Relaxed structures from a DFT study of these cases:
- bis(ethylcyclopentadienyl)ruthenium adsorbed on a full inhibitor layer of 3-hexyne (bound by hexyne + H* → C6H11*; 2.8 per nm²) on wurtzite CoO(0001) with 5.7 bridging OH per nm² (a model of cobalt's native oxide)
- the reaction Ru(EtCp)2 → C14H17Ru* + H* (by C-H scission, and then H2O leaves to the gas; Ru(EtCp)2 = bis(ethylcyclopentadienyl)ruthenium) at a full inhibitor layer of 3-hexyne (bound by hexyne + H* → C6H11*; 2.8 per nm²) on wurtzite CoO(0001) with 5.7 bridging OH per nm² (a model of cobalt's native oxide)
- the reaction O-[C6H11]* + Ru(EtCp)2 → O-Ru(EtCp)* + [C6H11]EtCp (Ru(EtCp)2 = bis(ethylcyclopentadienyl)ruthenium) at a full inhibitor layer of 3-hexyne (bound by hexyne + H* → C6H11*; 2.8 per nm²) on wurtzite CoO(0001) with 5.7 bridging OH per nm² (a model of cobalt's native oxide)
- the reaction O-H* + Ru(EtCp)2 → O-Ru(EtCp)* + EtCpH (Ru(EtCp)2 = bis(ethylcyclopentadienyl)ruthenium) at a full inhibitor layer of 3-hexyne (bound by hexyne + H* → C6H11*; 2.8 per nm²) on wurtzite CoO(0001) with 5.7 bridging OH per nm² (a model of cobalt's native oxide)
- bis(ethylcyclopentadienyl)ruthenium adsorbed on a full inhibitor layer of 3-hexyne (bound by hexyne + H* → C6H11*; 2.8 per nm²), less one molecule per cell, on wurtzite CoO(0001) with 5.7 bridging OH per nm² (a model of cobalt's native oxide)
- the reaction Ru(EtCp)2 → C14H17Ru* + H* (by C-H scission, and then H2O leaves to the gas; Ru(EtCp)2 = bis(ethylcyclopentadienyl)ruthenium) at a full inhibitor layer of 3-hexyne (bound by hexyne + H* → C6H11*; 2.8 per nm²), less one molecule per cell, on wurtzite CoO(0001) with 5.7 bridging OH per nm² (a model of cobalt's native oxide)
- the reaction O-H* + Ru(EtCp)2 → O-Ru(EtCp)* + EtCpH (Ru(EtCp)2 = bis(ethylcyclopentadienyl)ruthenium) at a full inhibitor layer of 3-hexyne (bound by hexyne + H* → C6H11*; 2.8 per nm²), less one molecule per cell, on wurtzite CoO(0001) with 5.7 bridging OH per nm² (a model of cobalt's native oxide)
- the reaction O-[C6H11]* + Ru(EtCp)2 → O-Ru(EtCp)* + [C6H11]EtCp* (Ru(EtCp)2 = bis(ethylcyclopentadienyl)ruthenium) at a full inhibitor layer of 3-hexyne (bound by hexyne + H* → C6H11*; 2.8 per nm²), less one molecule per cell, on wurtzite CoO(0001) with 5.7 bridging OH per nm² (a model of cobalt's native oxide)

They can include metastable forms and reference structures, such as a clean host or a free molecule. Learned potentials proposed many of the starting structures, and made any amorphous part.

A slab (C38Co48H74O56Ru), relaxed in r2SCAN+rVV10 with the first 40 atoms held:
217
Lattice="12.7368 0 0 -6.3684 11.0304 0 0 0 30" pbc="T T F"
H 1.754 0.906 6
H 8.122 0.905 6.001
H 0.161 3.662 6
H 6.529 3.664 6.001
H -1.429 6.42 6.001
H 4.937 6.42 6
H -3.023 9.176 6.001
H 3.343 9.177 6.001
O 1.616 0.841 6.953
O 7.983 0.842 6.953
O 4.662 0.851 7.036
O 11.029 0.853 7.035
O 0.023 3.599 6.952
O 3.07 3.609 7.035
O 6.391 3.6 6.953
O 9.437 3.61 7.036
O -1.568 6.356 6.953
O 1.477 6.366 7.035
O 4.799 6.357 6.953
O 7.845 6.368 7.035
O -3.161 9.113 6.953
O -0.115 9.124 7.035
O 3.206 9.114 6.953
O 6.253 9.125 7.036
Co -0.131 1.685 7.573
Co 6.237 1.686 7.574
Co -1.722 4.443 7.574
Co 4.645 4.444 7.575
Co -3.314 7.199 7.574
Co 3.053 7.201 7.575
Co -4.906 9.958 7.574
Co 1.461 9.959 7.574
Co 3.227 1.888 7.74
Co 9.595 1.89 7.74
Co 1.635 4.645 7.739
Co 8.002 4.647 7.74
Co 0.044 7.403 7.741
Co 6.411 7.405 7.74
Co -1.549 10.16 7.74
Co 4.818 10.162 7.739
O 6.349 1.819 9.526
O -0.1 1.897 9.53
O 4.729 4.524 9.522
O -1.622 4.594 9.538
O 3.181 7.334 9.517
O -3.208 7.382 9.514
O 1.569 10.037 9.512
O -4.855 10.198 9.501
O 3.198 1.8 9.697
O 9.512 1.848 9.682
O 1.602 4.567 9.723
O 7.928 4.643 9.694
O 0 7.318 9.692
O 6.346 7.405 9.687
O -1.544 10.104 9.685
O 4.766 10.17 9.698
Co 4.754 6.369 10.14
Co -3.255 9.256 10.073
Co 7.915 0.843 10.154
Co 1.483 0.994 10.197
Co 6.323 3.645 10.21
Co -1.651 6.428 10.206
Co 3.165 9.167 10.193
Co -0.06 3.687 10.297
Co 9.533 3.702 10.299
Co 1.624 6.441 10.329
Co 7.959 6.51 10.323
Co 6.369 9.262 10.341
Co 4.805 0.912 10.36
Co 11.115 0.988 10.395
Co 3.197 3.632 10.385
Co 0.028 9.162 10.363
O 4.843 6.155 12.043
O -3.345 9.341 11.974
O 7.982 0.604 12.057
O 1.421 1.121 12.114
O 6.383 3.541 12.147
O 3.253 9.073 12.121
O -1.685 6.39 12.153
O 4.87 0.887 12.348
O -0.045 3.716 12.268
O 9.449 3.669 12.263
O 1.671 6.508 12.303
O 7.95 6.582 12.295
O 0.028 9.11 12.326
O 6.386 9.287 12.314
O 11.062 1.049 12.369
O 3.208 3.557 12.386
Co -3.157 7.561 12.739
Co 6.555 1.71 12.834
Co -1.694 4.581 12.843
Co 1.612 4.597 12.753
Co 7.85 4.668 12.758
Co 3.421 7.259 12.831
Co 6.244 7.38 12.823
Co -1.659 10.031 12.84
Co 4.709 10.175 12.803
Co -4.785 10.335 12.795
Co 3.143 1.68 12.897
Co 9.347 1.797 12.873
Co -0.064 7.247 12.876
Co 1.7 9.928 12.945
Co 4.867 4.473 12.968
Co -0.039 1.921 13.184
O -2.194 8.644 14.084
O 2.665 0.277 14.22
O 4.854 7.481 14.205
O 7.91 1.887 14.251
H 2.468 8.437 14.52
H 5.755 3.242 14.612
O 7.547 5.064 14.637
H -0.628 3.968 14.744
O 1.622 5.166 14.686
H -1.539 8.221 14.653
H 4.843 8.306 14.709
O 4.404 10.211 14.739
H 7.893 2.659 14.825
H 0.803 5.736 14.844
O -0.512 6.583 14.811
H -4.675 8.526 14.785
C 5.387 4.187 15.042
C -1.56 4.458 15.021
C 2.166 9.402 14.963
H 6.879 9.828 15.043
C 0.061 1.638 15.216
H 10.188 2.587 15.208
C -1.522 5.823 15.221
H 0.438 0.616 15.272
H 4.877 1.134 15.297
C 6.475 5.032 15.342
H 3.465 3.433 15.403
H 9.148 3.968 15.445
H 1.628 4.482 15.367
H -3.097 7.267 15.441
H 0.116 8.945 15.367
C 3.309 10.124 15.397
C -3.213 10.969 15.431
C -5.107 9.204 15.53
H 11.775 1.57 15.593
C 10.139 3.576 15.669
H 1.911 2.585 15.795
C 4.301 0.449 15.92
C 1.003 9.265 15.919
C 4.242 3.922 15.998
C -2.617 6.48 16.021
C 0.896 2.483 16.192
H 9.35 5.746 16.23
H 3.463 5.953 16.154
H 7.085 8.591 16.248
H 0.458 3.484 16.275
C -4.04 10.007 16.252
H 0.754 10.254 16.3
H 7.337 6.635 16.376
H 10.136 0.748 16.648
C 6.54 5.918 16.556
H 4.549 3.146 16.709
H 5.614 6.474 16.679
H 1.348 7.267 16.684
H -3.351 9.319 16.745
C 3.621 5.074 16.78
C 3.392 10.759 16.759
H 6.672 1.256 16.969
H -1.464 7.948 17.123
C 1.248 8.285 17.068
H -4.517 10.576 17.059
C 10.289 3.439 17.182
H 2.66 4.762 17.202
H -1.092 10.096 17.232
H 5.404 10.077 17.198
C 4.862 0.08 17.265
C -2.084 7.077 17.322
H 2.425 10.804 17.256
H -1.44 3.148 17.47
H 4.164 8.865 17.53
C 1.06 1.951 17.601
H 9.588 2.703 17.587
H 4.236 5.358 17.632
H 2.161 8.522 17.613
C 4.395 9.932 17.583
H 10.081 4.39 17.675
H 7.81 4.556 17.676
C 5.948 1.033 17.759
C 6.869 5.096 17.805
H 0.431 8.29 17.791
H -1.483 6.356 17.879
H 4.063 0.034 18.011
H 3.234 2.272 17.958
H 6.097 4.359 18.027
H -2.913 7.39 17.96
H 5.528 1.985 18.091
H 11.777 1.188 18.168
C 2.294 1.895 18.324
C 0.08 1.308 18.419
H 6.49 0.608 18.608
H 0.573 5.75 18.624
H 4.378 10.228 18.632
H 6.973 5.748 18.674
H 3.085 6.006 19.338
C 2.089 1.189 19.55
C 0.525 5.14 19.514
C 0.709 0.82 19.606
Ru 0.874 2.978 19.58
H -1.624 4.503 19.617
H 4.117 3.757 19.675
C -0.633 4.49 20.041
H 2.842 0.967 20.291
C 2.992 5.493 20.298
H 0.227 0.273 20.402
C 1.63 4.881 20.388
C 4.136 4.5 20.475
H 5.103 5.005 20.463
H 3.067 6.273 21.065
C -0.251 3.819 21.24
H 4.049 3.964 21.422
C 1.142 4.054 21.45
H -0.9 3.235 21.875
H 1.725 3.683 22.28

A slab (C38Co48H74O56Ru), relaxed in r2SCAN+rVV10 with the first 40 atoms held:
217
Lattice="12.7368 0 0 -6.3684 11.0304 0 0 0 30" pbc="T T F"
H 1.754 0.906 6
H 8.122 0.905 6.001
H 0.161 3.662 6
H 6.529 3.664 6.001
H -1.429 6.42 6.001
H 4.937 6.42 6
H -3.023 9.176 6.001
H 3.343 9.177 6.001
O 1.616 0.841 6.953
O 7.983 0.842 6.953
O 4.662 0.851 7.036
O 11.029 0.853 7.035
O 0.023 3.599 6.952
O 3.07 3.609 7.035
O 6.391 3.6 6.953
O 9.437 3.61 7.036
O -1.568 6.356 6.953
O 1.477 6.366 7.035
O 4.799 6.357 6.953
O 7.845 6.368 7.035
O -3.161 9.113 6.953
O -0.115 9.124 7.035
O 3.206 9.114 6.953
O 6.253 9.125 7.036
Co -0.131 1.685 7.573
Co 6.237 1.686 7.574
Co -1.722 4.443 7.574
Co 4.645 4.444 7.575
Co -3.314 7.199 7.574
Co 3.053 7.201 7.575
Co -4.906 9.958 7.574
Co 1.461 9.959 7.574
Co 3.227 1.888 7.74
Co 9.595 1.89 7.74
Co 1.635 4.645 7.739
Co 8.002 4.647 7.74
Co 0.044 7.403 7.741
Co 6.411 7.405 7.74
Co -1.549 10.16 7.74
Co 4.818 10.162 7.739
O 6.354 1.818 9.528
O -0.105 1.894 9.528
O 4.729 4.528 9.52
O -1.628 4.596 9.535
O 3.181 7.34 9.52
O -3.21 7.378 9.515
O 1.573 10.036 9.515
O -4.858 10.189 9.5
O 3.202 1.798 9.693
O 9.506 1.849 9.683
O 1.604 4.568 9.721
O 7.925 4.645 9.693
O 0 7.317 9.692
O 6.344 7.405 9.688
O -1.542 10.099 9.684
O 4.759 10.165 9.699
Co 4.752 6.371 10.146
Co -3.254 9.252 10.072
Co 7.915 0.837 10.168
Co 1.485 0.99 10.177
Co 6.321 3.647 10.206
Co -1.652 6.428 10.207
Co 3.163 9.167 10.217
Co -0.063 3.689 10.282
Co 9.529 3.704 10.3
Co 1.626 6.442 10.328
Co 7.955 6.51 10.328
Co 6.361 9.26 10.347
Co 4.807 0.909 10.355
Co 11.109 0.983 10.39
Co 3.199 3.631 10.381
Co 0.031 9.161 10.364
O 4.841 6.157 12.048
O -3.344 9.334 11.972
O 7.977 0.59 12.074
O 1.428 1.115 12.091
O 6.376 3.551 12.143
O -0.051 3.728 12.248
O -1.681 6.39 12.152
O 3.252 9.083 12.15
O 4.867 0.88 12.342
O 9.449 3.681 12.263
O 1.676 6.504 12.303
O 7.944 6.583 12.301
O 0.036 9.108 12.329
O 6.375 9.289 12.319
O 11.052 1.044 12.364
O 3.215 3.55 12.379
Co 1.617 4.59 12.73
Co -3.157 7.554 12.738
Co 6.543 1.717 12.819
Co 7.843 4.672 12.77
Co 3.422 7.262 12.84
Co 6.24 7.382 12.836
Co -1.658 10.026 12.836
Co 4.712 10.186 12.847
Co -4.79 10.33 12.784
Co 3.14 1.675 12.89
Co 9.341 1.806 12.856
Co -1.693 4.587 12.854
Co -0.057 7.245 12.875
Co 4.863 4.476 12.977
Co 1.693 9.916 12.979
Co -0.034 1.93 13.134
O -2.179 8.629 14.074
O 2.656 0.265 14.205
O 7.896 1.954 14.222
O 4.85 7.488 14.216
H 5.741 3.237 14.611
H -1.52 8.212 14.643
H 2.541 8.364 14.612
O 1.623 5.106 14.675
O 7.531 5.064 14.653
H 4.817 8.325 14.704
H 7.883 2.752 14.761
H -0.627 3.952 14.757
H 0.815 5.69 14.83
O -0.486 6.569 14.798
H -4.729 8.473 14.755
O 4.378 10.189 14.794
C -1.551 4.459 15.035
C 2.167 9.323 15.002
H 6.891 9.826 15.039
C 0.043 1.632 15.145
C 5.373 4.177 15.054
H 0.317 0.576 15.19
H 10.117 2.633 15.186
C -1.497 5.824 15.229
H 4.852 1.151 15.292
H 1.597 4.401 15.335
H 3.456 3.412 15.403
C 6.46 5.019 15.362
C 3.216 10.2 15.352
C -3.205 10.936 15.401
H 11.749 1.653 15.498
H 9.155 4.045 15.513
H -3.081 7.258 15.456
H 0.11 8.891 15.485
C -5.111 9.173 15.509
C 10.134 3.602 15.688
H 1.942 2.457 15.764
C 4.299 0.432 15.896
C 4.229 3.893 16.008
C -2.568 6.5 16.047
C 1.044 9.137 15.994
C 0.924 2.372 16.157
H 3.448 5.921 16.186
H 7.07 8.586 16.241
C -3.994 9.929 16.204
H 8.486 0.734 16.309
H 10.23 0.917 16.287
H 0.532 3.385 16.318
H -3.32 5.769 16.322
C 9.427 0.201 16.444
H 7.316 6.612 16.421
H 0.86 10.086 16.495
C 6.524 5.886 16.59
H 1.242 7.052 16.572
H -3.283 9.214 16.617
H 4.534 3.109 16.709
H 5.593 6.432 16.724
C 3.595 5.032 16.8
H 6.582 1.367 16.987
C 1.363 8.04 17.018
H -1.346 7.99 17.051
H -4.417 10.451 17.067
C 4.868 0.049 17.233
C 10.33 3.397 17.187
H 2.62 4.713 17.185
H -1.032 10.091 17.172
C -1.989 7.149 17.302
H -1.451 2.93 17.423
H 2.395 8.119 17.364
C 1.068 1.72 17.517
H 9.537 2.767 17.603
H -2.436 4.352 17.715
H 7.809 4.521 17.69
H 4.184 5.303 17.675
H 11.889 0.62 17.8
C 5.894 1.042 17.774
C 6.86 5.044 17.825
H -1.396 6.44 17.88
H -2.792 7.514 17.945
H 0.71 8.092 17.892
C 3.167 10.681 17.871
H 6.096 4.294 18.03
H 4.004 9.986 17.968
H -2.304 10.963 17.965
H 3.162 2.247 18.061
C 0.135 0.857 18.169
H 5.415 1.939 18.173
H 2.263 10.165 18.188
C 2.256 1.721 18.314
H 9.709 0.476 18.566
H 6.485 0.605 18.583
H 6.953 5.682 18.707
H -0.24 5.138 18.818
H 2.291 5.702 19.243
C 0.749 0.306 19.336
C 2.071 0.842 19.426
Ru 0.65 2.463 19.58
C -0.101 4.504 19.68
H 3.747 3.728 19.794
H 10.657 3.472 19.915
H -6.068 10.63 20.017
H 2.804 0.609 20.184
C -1.068 3.624 20.255
H 4.484 5.246 20.338
C 2.317 5.282 20.252
C 1.106 4.426 20.445
C 3.641 4.566 20.484
H 2.244 6.137 20.937
C -0.46 2.99 21.379
C 0.876 3.48 21.494
H 3.708 4.17 21.499
H -0.931 2.274 22.034
H 1.586 3.194 22.254

A slab (C24Co48H56O56), relaxed in r2SCAN+rVV10 with the first 40 atoms held:
184
Lattice="12.7368 0 0 -6.3684 11.0304 0 0 0 27.5" pbc="T T F"
H 1.754 0.906 6
H 8.122 0.905 6.001
H 0.161 3.662 6
H 6.529 3.664 6.001
H -1.429 6.42 6.001
H 4.937 6.42 6
H -3.023 9.176 6.001
H 3.343 9.177 6.001
O 1.616 0.841 6.953
O 7.983 0.842 6.953
O 4.662 0.851 7.036
O 11.029 0.853 7.035
O 0.023 3.599 6.952
O 3.07 3.609 7.035
O 6.391 3.6 6.953
O 9.437 3.61 7.036
O -1.568 6.356 6.953
O 1.477 6.366 7.035
O 4.799 6.357 6.953
O 7.845 6.368 7.035
O -3.161 9.113 6.953
O -0.115 9.124 7.035
O 3.206 9.114 6.953
O 6.253 9.125 7.036
Co -0.131 1.685 7.573
Co 6.237 1.686 7.574
Co -1.722 4.443 7.574
Co 4.645 4.444 7.574
Co -3.314 7.199 7.574
Co 3.053 7.201 7.574
Co -4.906 9.958 7.574
Co 1.461 9.959 7.574
Co 3.227 1.888 7.74
Co 9.595 1.89 7.74
Co 1.635 4.645 7.739
Co 8.002 4.647 7.74
Co 0.044 7.403 7.741
Co 6.411 7.405 7.739
Co -1.549 10.16 7.74
Co 4.818 10.162 7.739
O 6.312 1.843 9.546
O -0.106 1.887 9.527
O -1.648 4.614 9.541
O 4.765 4.557 9.518
O 3.214 7.34 9.504
O -3.238 7.369 9.532
O 1.557 10.032 9.525
O -4.856 10.159 9.504
O 3.215 1.761 9.683
O 9.462 1.879 9.676
O 1.637 4.569 9.681
O 7.922 4.625 9.716
O -0.074 7.338 9.676
O 6.358 7.393 9.693
O -1.565 10.099 9.691
O 4.75 10.132 9.696
Co 1.509 0.961 10.118
Co -3.254 9.232 10.119
Co 7.871 0.847 10.152
Co -0.05 3.728 10.173
Co 4.761 6.379 10.224
Co 1.598 6.476 10.202
Co 3.144 9.142 10.23
Co 11.052 0.957 10.284
Co 3.241 3.616 10.305
Co 6.309 3.66 10.302
Co -1.688 6.437 10.272
Co 4.812 0.888 10.411
Co 9.526 3.719 10.357
Co 7.943 6.486 10.371
Co 0.006 9.165 10.39
Co 6.356 9.237 10.358
O -3.358 9.323 12.028
O 7.945 0.64 12.056
O 1.427 1.078 12.053
O 0.118 3.799 12.141
O 4.857 6.205 12.108
O 1.611 6.556 12.12
O -1.703 6.381 12.222
O 3.229 9.044 12.16
O 10.968 1 12.285
O 3.292 3.445 12.26
O 6.339 3.6 12.251
O 9.569 3.718 12.336
O 6.382 9.314 12.326
O 4.866 0.819 12.412
O 7.931 6.552 12.363
O -0.009 9.113 12.357
Co -0.154 1.964 12.513
Co 1.818 4.667 12.609
Co -3.19 7.54 12.829
Co 4.678 10.13 12.838
Co -4.787 10.326 12.84
Co 3.15 1.642 12.887
Co 6.527 1.746 12.872
Co 9.301 1.835 12.88
Co -1.528 4.584 12.904
Co 7.885 4.656 12.857
Co -0.004 7.226 12.883
Co 6.23 7.399 12.862
Co -1.688 9.956 12.939
Co 1.674 9.951 12.916
Co 3.344 7.258 13.02
Co 4.788 4.512 13.138
O 3.037 5.447 13.961
O -2.34 8.623 14.229
O 2.455 0.423 14.288
O 7.921 1.981 14.257
O 4.893 7.681 14.265
H 0.476 4.453 14.474
H 7.885 2.849 14.702
H -1.674 8.125 14.734
H 4.91 8.518 14.746
H 2.499 8.616 14.676
O 4.332 10.475 14.745
H -0.902 2.277 14.816
C -0.558 4.416 14.833
O 7.69 4.638 14.803
O -0.432 6.766 14.771
H 5.635 3.16 14.881
H 2.878 5.477 14.905
H -5.067 8.886 14.929
C 2.123 9.607 14.98
C -1.045 5.681 15.157
H 4.693 1.311 15.307
C 5.431 4.145 15.317
H 0.089 9.034 15.292
H 6.639 10.293 15.288
C 3.185 10.47 15.333
H -3.027 6.419 15.359
C 2.962 0.139 15.51
C -0.879 3.121 15.532
C 6.586 4.905 15.455
H 3.414 3.65 15.717
C -5.401 9.572 15.717
C 0.886 9.532 15.847
C 4.113 0.664 15.963
H 10.853 3.149 15.961
C -2.292 5.891 15.977
H 7.512 6.702 16.049
H 0.522 10.542 16.038
H 9.683 1.407 16.08
H 1.159 2.72 16.163
H -2.75 4.937 16.233
C 4.244 4.107 16.266
H 3.757 6.262 16.27
C 6.737 6.037 16.435
H 6.776 8.973 16.439
C -4.219 10.244 16.385
C 9.466 0.415 16.477
H 5.821 6.615 16.514
C 0.161 2.796 16.606
H -3.544 9.482 16.788
H 8.466 0.447 16.901
H 6.491 1.464 16.889
C 3.743 5.394 16.936
H 1.381 7.734 16.942
H -1.616 7.701 16.959
H -0.055 1.848 17.1
H 4.455 3.384 17.06
H 5.125 11.025 17.119
C -2.01 6.721 17.228
C 1.11 8.772 17.154
C 4.679 0.33 17.315
H 2.718 5.245 17.289
H -1.37 10.309 17.32
H -4.571 10.818 17.252
H 0.187 3.584 17.362
C 10.495 0.05 17.552
C 5.856 1.207 17.741
H 8.096 4.929 17.719
H 1.918 9.219 17.738
C 7.16 5.486 17.8
H 4.341 5.662 17.807
H -2.926 6.867 17.801
H 0.215 8.76 17.78
H -1.276 6.231 17.873
H 3.904 10.111 18.002
H 3.896 0.386 18.081
H 5.522 2.145 18.187
H 6.406 4.806 18.203
H 10.499 0.798 18.346
H 6.475 0.7 18.485
H 7.306 6.294 18.519

A slab (C38Co48H72O55Ru), relaxed in r2SCAN+rVV10 with the first 40 atoms held:
214
Lattice="12.7368 0 0 -6.3684 11.0304 0 0 0 30" pbc="T T F"
H 1.754 0.906 6
H 8.122 0.905 6.001
H 0.161 3.662 6
H 6.529 3.664 6.001
H -1.429 6.42 6.001
H 4.937 6.42 6
H -3.023 9.176 6.001
H 3.343 9.177 6.001
O 1.616 0.841 6.953
O 7.983 0.842 6.953
O 4.662 0.851 7.036
O 11.029 0.853 7.035
O 0.023 3.599 6.952
O 3.07 3.609 7.035
O 6.391 3.6 6.953
O 9.437 3.61 7.036
O -1.568 6.356 6.953
O 1.477 6.366 7.035
O 4.799 6.357 6.953
O 7.845 6.368 7.035
O -3.161 9.113 6.953
O -0.115 9.124 7.035
O 3.206 9.114 6.953
O 6.253 9.125 7.036
Co -0.131 1.685 7.573
Co 6.237 1.686 7.574
Co -1.722 4.443 7.574
Co 4.645 4.444 7.575
Co -3.314 7.199 7.574
Co 3.053 7.201 7.575
Co -4.906 9.958 7.574
Co 1.461 9.959 7.574
Co 3.227 1.888 7.74
Co 9.595 1.89 7.74
Co 1.635 4.645 7.739
Co 8.002 4.647 7.74
Co 0.044 7.403 7.741
Co 6.411 7.405 7.74
Co -1.549 10.16 7.74
Co 4.818 10.162 7.739
O 6.352 1.821 9.525
O -0.113 1.903 9.527
O 4.734 4.533 9.514
O -1.634 4.603 9.54
O 3.172 7.337 9.526
O -3.203 7.371 9.516
O 1.566 10.037 9.517
O -4.857 10.186 9.496
O 3.2 1.783 9.686
O 9.494 1.861 9.682
O 1.593 4.58 9.726
O 7.926 4.651 9.693
O 0.012 7.315 9.697
O 6.358 7.405 9.689
O -1.531 10.089 9.685
O 4.759 10.165 9.698
Co 4.758 6.381 10.13
Co -3.25 9.248 10.063
Co 7.91 0.839 10.173
Co 1.476 0.988 10.166
Co 6.327 3.649 10.202
Co -1.642 6.433 10.228
Co 3.159 9.172 10.21
Co 4.811 0.901 10.346
Co 3.198 3.623 10.331
Co -0.078 3.694 10.285
Co 9.524 3.713 10.318
Co 7.967 6.509 10.343
Co 6.365 9.262 10.346
Co 11.096 0.987 10.377
Co 1.624 6.451 10.359
Co 0.035 9.153 10.389
O 4.858 6.157 12.03
O -3.352 9.338 11.959
O 7.962 0.6 12.079
O 1.402 1.105 12.074
O 6.367 3.554 12.137
O 3.248 9.084 12.142
O -1.648 6.415 12.17
O 4.858 0.876 12.328
O 11.02 1.05 12.346
O 3.176 3.533 12.329
O -0.061 3.735 12.266
O 9.439 3.703 12.28
O 7.964 6.571 12.321
O 6.372 9.286 12.316
O 1.706 6.47 12.365
O 0.048 9.075 12.353
Co 1.601 4.58 12.638
Co -3.143 7.567 12.746
Co 6.524 1.725 12.822
Co 7.824 4.667 12.812
Co 3.456 7.273 12.825
Co 6.261 7.38 12.826
Co -1.652 10.016 12.818
Co 4.711 10.196 12.833
Co -4.798 10.323 12.79
Co 3.121 1.658 12.856
Co 9.32 1.824 12.865
Co 4.823 4.457 12.919
Co -1.7 4.613 12.879
Co -0.021 7.214 12.975
Co 1.694 9.924 12.977
Co -0.066 1.914 13.117
O -2.213 8.674 14.081
O 2.639 0.274 14.184
O 7.87 1.984 14.224
O 4.871 7.501 14.199
H 2.324 4.686 14.631
H -1.55 8.238 14.64
H 2.508 8.392 14.617
H 5.556 3.182 14.683
O 7.385 5.031 14.694
H 4.836 8.346 14.676
H 7.847 2.783 14.763
H -0.581 4.111 14.835
O 4.405 10.153 14.779
O -0.549 6.707 14.853
H -4.7 8.523 14.879
C 5.186 4.172 14.986
C -1.554 4.57 15.016
C 2.167 9.365 15.003
H 4.864 1.199 15.135
C 0.002 1.656 15.114
H 10.125 2.726 15.13
H 0.165 0.583 15.23
H 6.901 9.859 15.154
C 6.26 5.03 15.309
C -1.517 5.939 15.266
H 3.196 6.071 15.331
C 3.242 10.215 15.336
H 9.145 4.124 15.446
C -3.186 10.999 15.377
H -1.009 1.819 15.486
C 2.839 5.06 15.538
H -3.108 7.354 15.478
H 0.085 9.042 15.488
H 1.985 2.342 15.552
C 10.126 3.692 15.641
C -5.071 9.239 15.621
C 4.332 0.522 15.804
H 3.617 3.094 15.914
C 3.981 4.121 15.905
C 0.993 2.401 16.004
H 0.741 3.462 16.042
C 1.034 9.233 15.993
C -2.63 6.577 16.073
H 10.298 0.941 16.226
H 6.777 6.846 16.218
H 8.551 0.777 16.295
H 2.076 5.1 16.316
H 9.338 5.842 16.282
C -3.953 10.045 16.254
C 9.49 0.237 16.409
H 7.155 8.673 16.402
C 6.206 5.962 16.486
H 0.907 10.188 16.499
H 1.101 7.144 16.551
H 6.68 1.484 16.742
H 5.185 6.272 16.708
H -3.229 9.366 16.705
H 4.271 4.33 16.942
C 1.297 8.114 17.007
C 10.289 3.477 17.14
H -4.373 10.62 17.086
C 4.935 0.264 17.153
H -1.428 8.008 17.182
H -0.949 10.312 17.182
H 2.337 8.127 17.342
C 1.138 1.886 17.422
H -1.473 3.057 17.39
C -2.135 7.201 17.376
C 5.947 1.337 17.54
H 9.514 2.815 17.538
H 7.854 4.93 17.46
H 5.454 2.3 17.695
H -2.526 4.429 17.667
C 6.85 5.281 17.701
C 3.26 10.724 17.836
H 4.151 0.215 17.913
H 11.915 0.92 17.864
H 3.262 2.384 17.896
H -2.977 7.616 17.932
H 0.66 8.202 17.891
H 4.127 10.065 17.926
H 6.27 4.421 18.038
H -1.645 6.471 18.018
C 0.182 1.145 18.183
C 2.341 1.917 18.201
H 2.379 10.173 18.157
H 0.058 5.441 18.275
H 9.771 0.525 18.529
H 6.483 1.082 18.457
H 2.734 5.675 18.464
H 6.93 5.983 18.532
C 0.197 4.94 19.221
C 0.794 0.694 19.394
C 2.141 1.169 19.403
Ru 0.815 2.871 19.396
C 2.695 5.596 19.555
H 4.049 3.914 19.703
H -1.829 4.096 19.703
H 4.847 5.495 19.767
C 1.435 4.89 19.94
H 2.644 6.627 19.928
C -0.794 4.228 19.968
C 3.963 4.936 20.077
H 0.326 0.087 20.155
H 2.878 0.985 20.171
C -0.17 3.724 21.147
C 1.198 4.131 21.131
H 3.969 4.892 21.168
H -0.651 3.145 21.92
H 1.93 3.9 21.89
